Simulation summary

[r²SCAN+rVV10 with HSE06 band edges] P21/c As2S3(010) on R-3m NaHF2(01-12): Ev(As2S3) - Ev(NaHF2) = 3.60 eV, Ec(As2S3) - Ec(NaHF2) = -3.10 eV